DFT results

## cubic PdSe2 (Pa-3, #205)
PBEsol results
bulk modulus: 97 GPa

## trigonal WTiCo8Al2 (P3m1, #156)
PET-OMat-S (machine-learned potential) results
bulk modulus: 177 GPa

## tetragonal CoCu3 (I4/mmm, #139)
MACE-MPA-0 (machine-learned potential) results
bulk modulus: 141 GPa

## trigonal Ru7Al2 (P-3m1, #164)
PET-OMat-S (machine-learned potential) results
bulk modulus: 236 GPa

## Ag2Zn2AlGaS6 (P1)
PET-OMAD-S+D3(BJ) (machine-learned potential) results
bulk modulus: 78 GPa

## cubic CdCu4In (F-43m, #216)
PET-OMat-S (machine-learned potential) results
bulk modulus: 101 GPa

## RbCoO6I (P312)
MACE-MPA-0 (machine-learned potential) results
bulk modulus: 40 GPa

## monoclinic BeCdHgSe3 (Cm, #8)
HSE06 results
bulk modulus: 58 GPa

## Rb2AgRhCl6 (Fm-3m)
PET-OMAD-S (machine-learned potential) results
bulk modulus: 39 GPa

## trigonal LiYbAu2P2 (P-3m1, #164)
PBEsol results
bulk modulus: 61 GPa

## Fe3Al5 (P4/mmm)
PET-OMat-S (machine-learned potential) results
bulk modulus: 149 GPa

## tetragonal MoIr3 (I4/mmm, #139)
SevenNet-0 (machine-learned potential) results
bulk modulus: 315 GPa

## cubic LiNi3C (Pm-3m, #221)
SevenNet-l3i5 (machine-learned potential) results
bulk modulus: 167 GPa

## Mn2PtNiN (P4/mmm), at 10 GPa
PBEsol results
bulk modulus: 235 GPa

## tetragonal Zn4Ag4Bi3Sb (I4mm, #107)
PBEsol results
bulk modulus: 72 GPa

## orthorhombic MoRu4Al3 (Cmmm, #65), ordered Cmmm structure with 42% unlike-atom pairs
PET-MAD-S 1.6 (machine-learned potential) results
bulk modulus: 208 GPa

## tetragonal Al4GaP5 (I-4, #82)
GFN1-xTB (tight binding) results
bulk modulus: 64 GPa

## trigonal W2ZrS5Te (P3m1, #156)
GFN1-xTB (tight binding) results
remark: doubtful: it relaxed to a cell whose proportions differ from the given one's by over 8%
bulk modulus: 62 GPa

## orthorhombic Au4NiGa (Cmmm, #65)
r2SCAN results
bulk modulus: 152 GPa

## monoclinic Al5P3As2 (C2, #5)
MACE-MPA-0+D3(BJ) (machine-learned potential) results
bulk modulus: 98 GPa

## tetragonal Hg4SSe2Te (I-42m, #121)
PET-MAD-S 1.6 (machine-learned potential) results
bulk modulus: 46 GPa

## Rh2NiAg3 (C2/m)
MACE-MPA-0 (machine-learned potential) results
bulk modulus: 143 GPa

## orthorhombic Ag6Cu2Zn (Fmmm, #69)
PET-OMat-S (machine-learned potential) results
bulk modulus: 97 GPa

## triclinic K3NaAg2SbBi (P1, #1)
PET-OMat-S (machine-learned potential) results
bulk modulus: 16 GPa

## orthorhombic V5InC2 (Immm, #71)
PET-OMat-S (machine-learned potential) results
bulk modulus: 175 GPa

## trigonal RaMgAsH (P3m1, #156)
PBEsol results
bulk modulus: 40 GPa

## rhombohedral Sr2AuO2I (R-3m, #166)
MACE-MPA-0 (machine-learned potential) results
bulk modulus: 40 GPa

## tetragonal CsRbLi2Te2 (P4mm, #99)
r2SCAN results
bulk modulus: 17 GPa

## YScAu2Ge2 (P3m1)
PET-MAD-S 1.6 (machine-learned potential) results
bulk modulus: 99 GPa

## cubic Hf4B3C (Pm-3m, #221)
PET-OMAD-S (machine-learned potential) results
bulk modulus: 189 GPa

## trigonal RbInBiH (P3m1, #156)
LDA results
bulk modulus: 24 GPa

## Mg4ZnSeTe4 (I-4m2)
PET-OMAD-S (machine-learned potential) results
bulk modulus: 39 GPa